Calculated properties

proustite (Ag3AsS3), P(As) defect, on 1 of 4 sublattice sites | DFT-PBEsol | a 10.59 Å | lattice constant c 8.799 Å | mean distance between the dopant and its 3 nearest neighbours 2.157 Å | change in average atomic volume -0.453 %
Ga2SeS (P-6m2), Cd(Ga) defect (next to 1 Ga and 3 Se), on 1 of 16 sublattice sites | PBE+D3(BJ) | a 3.727 Å | lattice constant c 15.33 Å | mean distance between the dopant and its 4 nearest neighbours 2.574 Å | change in average atomic volume -0.276 %
LiCaSb (P4/nmm), Sn substituting for Sb, under +1% of biaxial strain in the (001) plane (on the ordered crystal's own axes), 1 in 8 | DFT-PBEsol | a 4.525 Å | lattice constant c 7.247 Å | mean distance between the dopant and its 9 nearest neighbours 3.060 Å | change in average atomic volume 0.617 %
tantalum hafnium selenide TaHfSe4 (P-6m2) | PBE+D3(BJ) | a 3.525 Å | lattice constant c 12.67 Å
manganese sulfide MnS (Fm-3m) | DFT-PBEsol (remark: not the ground state) | a 4.950 Å | mass density 4.764 g cm⁻³ | average nearest-neighbor distance 2.475 Å | shortest interatomic contact 2.475 Å [experiment: a = 5.21 Å (NaCl type (B1), 299 K); MnS (cubic, Fm-3m): density 3.99 g/cm³ (theoretical density)]
SrSi2 (P4332), Bi substituting for Si, 1 in 16 | DFT-PBEsol | a 6.584 Å | mean distance between the dopant and its 3 nearest neighbours 2.752 Å | change in average atomic volume 4.426 %
SnGeSSe (Pmn21), Sb(S) defect, x_Sb = 12.5% | rev-vdW-DF2 | a 3.949 Å | unit cell dimension b 11.19 Å | lattice constant c 4.428 Å | mean distance between the dopant and its 3 nearest neighbours 2.939 Å | change in average atomic volume 1.655 %
K, (110)-oriented film, ~11 Å thick | DFT-PBE | a 5.241 Å | unit cell dimension b 7.412 Å | average nearest-neighbor distance 4.539 Å | thickness t measured between outermost atomic centres 7.454 Å
lanthanum yttrium phosphide LaY3P4 (I4/mmm) | DFT-PBE | a 5.777 Å | lattice constant c 11.52 Å | mass density 4.573 g cm⁻³ | average nearest-neighbor distance 2.858 Å | shortest interatomic contact 2.819 Å
TiWSe2Te2 (P-6m2), S(Te) defect, on 1 of 8 sublattice sites | rev-vdW-DF2 | a 3.484 Å | lattice constant c 13.18 Å | mean distance between the dopant and its 3 nearest neighbours 2.416 Å | change in average atomic volume -1.454 %
hafnium zirconium titanium nitride HfZr2Ti3N6 (Cm), S(N) defect (next to 1 Hf, 3 Ti and 2 Zr), x_S = 8.33% | DFT-r2SCAN | a 13.85 Å | unit cell dimension b 3.173 Å | lattice constant c 6.323 Å | mean distance between the dopant and its 6 nearest neighbours 2.428 Å | change in average atomic volume 4.585 %
Mg2ZnO3 (P-6m2) | DFT-r2SCAN | a 3.476 Å | lattice constant c 12.71 Å
BeO (P42/mnm), Ga substituting for Be, 1 in 16 | DFT-r2SCAN | a 4.698 Å | lattice constant c 2.740 Å | mean distance between the dopant and its 4 nearest neighbours 1.970 Å | change in average atomic volume 5.860 %
tungsten molybdenum chromium nitride WMo2CrN4 (P-3m1) | DFT-PBE | a 2.838 Å | lattice constant c 11.13 Å
WSnTe4 (Imma) | DFT-r2SCAN | a 7.389 Å | unit cell dimension b 8.808 Å | lattice constant c 12.03 Å | mass density 6.897 g cm⁻³ | average nearest-neighbor distance 2.769 Å | Te–neighbour distance averaged over the 3 closest atoms 2.873 Å
rhenium molybdenum oxide Re3MoO12 (P4/mmm), N(O) defect (site 4 of 4), on 1 of 24 sublattice sites | DFT-r2SCAN | a 5.331 Å | lattice constant c 7.508 Å | mean distance between the dopant and its 2 nearest neighbours 1.881 Å | change in average atomic volume 0.655 %
strontium calcium hydride SrCaH4 (Pmn21) | DFT-PBE | a 3.736 Å | unit cell dimension b 6.154 Å | lattice constant c 7.049 Å
Hf5Se6Te4 (P3m1), In(Hf) defect (site 5 of 5), x_In = 6.67% | PBE+D3(BJ) | a 3.785 Å | lattice constant c 31.70 Å | mean distance between the dopant and its 6 nearest neighbours 2.964 Å | change in average atomic volume 1.159 %
GaAl5N6 (P3m1), Si substituting for Al (site 3 of 5), 5% Si | DFT-PBEsol | a 3.126 Å | lattice constant c 15.08 Å | mean distance between the dopant and its 4 nearest neighbours 1.787 Å | change in average atomic volume 0.069 %
intermetallic RuCu2Al6 (P-3m1) | DFT-PBEsol | a 4.036 Å | lattice constant c 10.23 Å
SiGe (P-3m1), -1.2% biaxial strain in the (0001) plane | DFT-PBEsol | a 3.869 Å | lattice constant c 12.97 Å
silver cobalt gallium oxide AgCoGaO3 (Pmn21) | DFT-PBE | a 4.003 Å | unit cell dimension b 3.382 Å | lattice constant c 10.65 Å | mass density 6.554 g cm⁻³ | average nearest-neighbor distance 2.017 Å | shortest interatomic contact 1.883 Å
tin germanide SnGe9 (Cm), Si(Ge) defect (site 8 of 9), on 1 of 27 sublattice sites | DFT-PBEsol | a 7.051 Å | unit cell dimension b 4.071 Å | lattice constant c 16.82 Å | mean distance between the dopant and its 4 nearest neighbours 2.433 Å | change in average atomic volume -0.471 %
indium gallium oxide In3GaO6 (R3), Cd(Ga) defect, on 1 of 4 sublattice sites | DFT-PBE | a 5.497 Å | lattice constant c 14.57 Å | mean distance between the dopant and its 6 nearest neighbours 2.271 Å | change in average atomic volume 2.460 %
magnesium zinc oxide MgZnO2 (P-4m2) | DFT-PBEsol | a 3.251 Å | lattice constant c 4.485 Å | mass density 4.264 g cm⁻³ | average nearest-neighbor distance 1.971 Å | Mg–neighbour distance averaged over the 4 closest atoms 1.967 Å
W3MoN4 (P-6m2) | DFT-r2SCAN | a 5.720 Å | lattice constant c 2.888 Å
Si2GeSn (Pm), biaxial ε∥ = +1.5% in (010) ∥ {11-20}_hex of the parent lattice | DFT-PBE | a 7.239 Å | unit cell dimension b 4.094 Å | lattice constant c 7.274 Å
ScIn2AlO6 (P-6m2) | DFT-r2SCAN | a 3.362 Å | lattice constant c 12.12 Å
In3Al4P4As3 (Cm), Se substituting for As (site 3 of 3), 1 in 9 | DFT-PBE | a 7.100 Å | unit cell dimension b 4.102 Å | lattice constant c 23.58 Å | mean distance between the dopant and its 4 nearest neighbours 2.586 Å | change in average atomic volume 0.605 %
gallium vanadium nitride Ga3V3N8 (Pm), Si(N) defect (site 3 of 8), on 1 of 16 sublattice sites | DFT-PBEsol | a 7.891 Å | unit cell dimension b 3.100 Å | lattice constant c 8.075 Å | mean distance between the dopant and its 3 nearest neighbours 1.851 Å | change in average atomic volume 1.701 %
face-centered cubic Rh | DFT-r2SCAN | a 3.804 Å [experiment: a = 3.804 Å (fcc, 298 K)]
Mo2SeTe3 (Pmm2), Sb(Te) defect (site 1 of 3), on 1 of 12 sublattice sites | rev-vdW-DF2 | a 3.464 Å | lattice constant c 6.008 Å | mean distance between the dopant and its 3 nearest neighbours 2.776 Å | change in average atomic volume -0.894 %